[r²SCAN] zincite (ZnO), interstitial Zn, charge +2: Bader charge of one Zn atom 0.0 Å from the defect center = 1.23 e, O Bader charge (mean of 3 atoms, 2.0 Å from defect centre) = -1.28 e, O Bader charge (mean of 3 atoms, 2.3 Å from defect centre) = -1.27 e, Zn Bader charge (mean of 3 atoms, 2.4 Å from defect centre) = 1.25 e, Zn Bader charge (mean of 3 atoms, 2.7 Å from defect centre) = 1.26 e, Zn Bader charge (mean of 3 atoms, 3.8 Å from defect centre) = 1.28 e
[r²SCAN] InGaZnO4 (space group No. 10), W incorporated on the In sublattice paired with a Zn vacancy, Ga and Zn ordered in rows, charge +1, on the In site with 6 O at 2.17 to 2.23 Å: Bader charge of one Zn atom 4.3 Å from the defect center = 1.33 e, Bader charge of one Ga atom 4.4 Å from the defect center = 1.94 e, Bader charge of one Zn atom 4.4 Å from the defect center = 1.35 e